[DFT-PBEsol] NbAlO4 (No. 13), neutral niobium on the aluminum site, vs. pure elements, 48 atoms/cell: formation energy = 2.62 eV
[PBEsol+SOC] Cu3Fe2Ni3 (No. 65): near-Fermi-level density of states (DOS, window half-width ≈ 0.4 eV) = 1.003 states/eV per atom, max. atomic spin moment m_s = 2.773 μB, maximum on-site orbital magnetic moment (absolute value) = 0.079 μB
[DFT-r2SCAN] CsCl-type ZnYb, lithium-on-zinc substitution, 1/16 substitution (remark: doubtful): near-Fermi-level density of states (DOS, window half-width ≈ 0.4 eV) = 4.335 states/eV per atom
[HSE06+D3(BJ)] SnTaS4 (No. 12), 2D sheet, 3 ML: near-Fermi-level density of states (DOS, window half-width ≈ 0.2 eV) = 0.325 states/eV per atom
[DFT-r2SCAN] Zn8Mg2Se2TeS7 (No. 6): calculated energy band gap = 1.47 eV
[DFT-HSE06] ordered Cd0.625Zn0.375Se (No. 8): calculated largest gap near E_F = 1.683 eV, calculated energy separation between the highest filled and lowest empty states = 1.683 eV
[DFT-PBEsol] cubic Y2O3 (Ia-3), Au substituting for Y (site 1 of 2), 1 in 16: calculated largest gap near E_F = 1.877 eV, calculated energy separation between the highest filled and lowest empty states = 0.623 eV; vs measured: undoped Y2O3 (Ia-3): band gap = 5.6 eV (approximate value)
[DFT (LDA)] (110) Al5CoIr4 surface (No. 123), d_slab = 8.4 Å: WF = 5.17 eV